Computed values

| compound | space group | system | method | remark | result |
|---|---|---|---|---|---|
| CdI2-type CoO2 | - | - | r2SCAN+U | - | calculated energy band gap 1.4 eV |
| Ba2Ir | P-3m1 | - | PBE | - | ΔEf -0.1 eV/atom |
| (001) As4CsNi4Y surface | P4/mmm | non-spin-polarized | r2SCAN | - | work function Φ 1.0 eV |
| Pt2SbSn | Pmmn | - | r2SCAN | - | volume per atom 21 Å3/atom |
| Ac6O8(O2) | P-1 | - | r2SCAN | - | total magnetic moment per atom 0.0 μB/atom |
| Na2ThF6 | P321 | - | r2SCAN | - | total magnetic moment per atom 0.0 μB/atom |
| Ni2SbTe2 | P63mc | - | r2SCAN | - | ΔEf -0.2 eV/atom |
| AlRbSi | P4/nmm | - | r2SCAN | - | theoretical density 2.87 g/cm3; energy above the convex hull of competing phases -30 meV atom⁻¹; cohesion energy 3.12 eV/atom; density of states at the Fermi energy 0.16 per eV per atom |
| 10^19.2 cm⁻³ Ga-doped Ge–10 at.% Si grown at a temperature of 900 °C | - | - | VASP (PBEsol with hybrid band edges) | an upper limit | log10(compensating charge concentration [cm^-3]) 12 |
| BP with Be impurities at 10^19.8 cm⁻³, grown at 1100 °C under conditions corresponding to 0.45 on a scale from anion-poor (0) to anion-rich (1) | - | - | VASP (PBEsol with hybrid band edges) | - | log10 of the free hole concentration p in cm⁻³ 19.76; acceptor energy level 0.0792 eV; log₁₀ of the solubility C_sol in cm⁻³ 18.96; dopant chemical potential relative to saturation 0.459 eV |
| LaPdSbO6 | P312 | - | HSE06 | - | calculated minimum direct band gap 3.60 eV |
| GaAl2RhO6 | R-3 | - | DD-r2SCANH with spin-orbit coupling | - | DD-r2SCANH minimum direct gap minus fundamental gap 0.04 eV |